We ran DFT-PBEsol on Pt2Si in P63/mmc and found that its formation energy is -0.47 eV per atom. As measured, Pt2Si (I4/mmm) has a formation enthalpy of -0.737 eV/atom (298 K).
We ran TM on PtAs in P6_3/mmc, #194 and found that its density of states within about 0.2 eV of the Fermi level is 0.500 states/eV per atom and its mean Fermi velocity is 6.307 10⁵ m/s.
When In5GaSb5As in P3m1, #156 is calculated with vdW-DF2, the formation energy is -0.14 eV per atom.
When CsTiI3 in P6_3/mmc, #194 ((10-10) biaxial strain, ε = +2%) is calculated with DFT-PBEsol, the magnetic moment is 0.28 μB per atom.
When Sn7Pb7Si2 in P3m1, #156 is calculated with DFT-PBEsol, the calculated band gap is 0.00 eV.
We ran hybrid DFT (HSE06) on V2B in I4/mcm, #140 (P = 20 GPa) and found that its density of states within about 0.2 eV of the Fermi level is 0.369 states/eV per atom.
We ran PET-OMat-S (machine-learned potential) on Ta2W3 in I4/mmm, #139 and found that its volume is 16.9 Å³ per atom.
We ran DFT (r2SCAN) on CsGeBiBr6 in P312, #149 and found that its lowest optical phonon at the zone centre (negative if imaginary) is -26.42 cm⁻¹, its mean electronic relative permittivity is 3.517 and its long-wavelength refractive index (mean over directions) is 1.875.
We ran RPA@r2SCAN on TaAu5 in P-62m, #189 and found that its formation energy is 0.00 eV per atom.
We ran HSE06@PBE on Ca2NCl in R-3m, #166 ([1-100]–[11-20] shear strain: +1.5%) and found that its calculated band gap is 3.63 eV.
When CdHg2Zn2Se5 in R3m, #160 is calculated with DFT-PBEsol, the elastic constant C44 is 15.64 GPa, the Poisson's ratio (Hill average) is 0.353, the longitudinal speed of sound in a polycrystal is 3.446 km/s, the transverse speed of sound in a polycrystal is 1.641 km/s and the elastic Debye temperature is 185.4 K.
When InGa6As5Bi2 in Imm2, #44 ((001) biaxial strain, ε = +0.75%) is calculated with DFT (r2SCAN), the volume is 26.2 Å³ per atom.
When ordered Bi2S1.5Te1.5 in Cm, #8 ((0001) biaxial strain, ε = -1.5%) is calculated with rev-vdW-DF2 (remark: doubtful: it relaxed to a cell whose proportions differ from the given one's by over 8%), the electron effective mass is 0.18 electron masses.
We ran hybrid DFT (HSE06) on TiRhCoGa in F-43m (remark: not the ground state) and found that its magnetic moment is 0.25 μB per atom.
We ran hybrid DFT (HSE06) on Ni2Cu2Al3 in I4mm, #107 and found that its density of states within about 0.2 eV of the Fermi level is 0.242 states/eV per atom.
When CClAs in I4mm, #107 (P = 1.5 GPa) is calculated with r2SCAN+D3(BJ) (remark: doubtful), the hole mass (harmonic mean over directions) is 0.980 m_e.